DFT results

When the reaction of RhCl(CO)2 with Si2Cl6 to form Rh(SiCl3)(CO)2 and SiCl4 in the gas phase is calculated with ωB97X-D3(BJ), the r(Rh–Si) for the bond formed in the first product is 2.24 Å, the BO_Mayer(Rh–Si) of the new bond in product 1 is 0.88, the Rh Hirshfeld charge (first product) is 0.06 e, the length of the new silicon–chlorine bond in the second reaction product is 2.02 Å, the MBO(Si–Cl) for the new bond in the second product is 1.25 and the Si Hirshfeld charge (product 2) is 0.34 e.